DFT results

Formula, Theory, Shortest bond from adsorbate Mo to surface Mo [Å], Mo-F bond length within the adsorbate [Å]
MoF/Mo(321) adsorption system, rev-vdW-DF2, 2.55, 1.89